DFT results

When a sheet of WSSe (space group P-3m1, No. 164) (2 ML) is calculated with PBEsol, the harmonic mean of the directional hole effective masses is 0.698 mₑ.
When ordered Sr0.5Ca0.5Br2(11-20) surface (space group R-3m, No. 166) (10.4 Å thick) is calculated with HSE06@PBE, the calculated band gap is 4.81 eV.
We ran SCAN on a substitutional indium impurity at the aluminum site (next to 2 Ag and 10 Al) in AgAl5 (space group C2/m, No. 12) (substitution level 1/30) and found that its electronic DOS in a window of about ±0.4 eV centered on the Fermi energy is 0.345 states/eV per atom.
When ZnAl2 (space group P-3m1) (under -3% of biaxial strain in the (0001) plane ({111} on the underlying cubic axes)) is calculated with SCAN, the electronic DOS in a window of about ±0.4 eV centered on the Fermi energy is 0.336 states/eV per atom.